Calculated properties

DFT-r2SCAN gives the perfect fcc lattice of copper (strained in tension perpendicular to (553) at 0 K, lateral lattice vectors frozen, shear not allowed, minimal cell and hence no slip, tensile stress > 0) a normal stress σ_n (ε = 0%) of 0.0 GPa, a normal stress σ_n (ε = 3%) of 6.8 GPa, a normal stress σ_n (ε = 6%) of 12.3 GPa, a normal stress σ_n (ε = 9%) of 16.6 GPa, a normal stress σ_n (ε = 12%) of 19.7 GPa and a normal stress σ_n (ε = 15%) of 21.9 GPa.